{"formula": "PbCuO2", "sg": "P4mm", "case": "two-dimensional structure, 4-layer stack", "xc": "DFT (LDA)", "DOS within ~0.2 eV of EF [states/eV per atom]": 0.274}
{"formula": "NbWTe4", "sg": "Cm", "xc": "DFT-PBE", "DOS within ~0.2 eV of EF [states/eV per atom]": 0.512}
{"formula": "Th2Al", "sg": "I4/mcm", "case": "(101) surface, 9.0 Å film", "xc": "DFT (r2SCAN)", "DOS within ~0.2 eV of EF [states/eV per atom]": 1.102}
{"formula": "B20 PtAl", "sg": "P2_13", "xc": "DFT (r2SCAN)", "remark": "doubtful", "DOS within ~0.2 eV of EF [states/eV per atom]": 0.153}
{"formula": "nickel monosilicide", "case": "(001) surface slab, thickness ≈ 8 Å, Pd substituted for the outermost Ni", "xc": "r²SCAN+SOC", "DOS within ~0.2 eV of EF [states/eV per atom]": 0.393}
{"formula": "SnCuO2", "sg": "P4/nmm", "case": "(100)-oriented surface, 7.6 Å thin film", "xc": "DFT-PBEsol", "DOS within ~0.2 eV of EF [states/eV per atom]": 0.379}
{"formula": "hcp iridium", "case": "(10-10)-oriented surface, 14.1 Å thin film", "xc": "WC", "DOS within ~0.2 eV of EF [states/eV per atom]": 1.307}
{"formula": "AlGaNAs", "sg": "R3m", "xc": "DFT-PBEsol", "DOS within ~0.2 eV of EF [states/eV per atom]": 0.162, "avg. Fermi velocity vF [10⁵ m/s]": 5.223}
{"formula": "CuTi", "sg": "P-6m2", "xc": "BLYP", "DOS within ~0.2 eV of EF [states/eV per atom]": 1.206, "avg. Fermi velocity vF [10⁵ m/s]": 2.685}
{"formula": "beta-diniobium nitride", "case": "(11-20)-oriented surface, 7.8 Å thin film", "xc": "DFT (LDA)", "DOS within ~0.2 eV of EF [states/eV per atom]": 0.664}
{"formula": "211 MAX phase AlTi2C", "case": "(10-10)-oriented surface, 10.6 Å thin film", "xc": "DFT-PBE", "DOS within ~0.2 eV of EF [states/eV per atom]": 0.710}
{"formula": "NiIr2", "sg": "P-3m1", "case": "(0001)-oriented surface, 6.4 Å thin film", "xc": "DFT-PBE", "DOS within ~0.2 eV of EF [states/eV per atom]": 1.570, "spin polarization around the Fermi energy [%]": 24.33, "maximum site-projected spin moment [Bohr magnetons]": 0.766}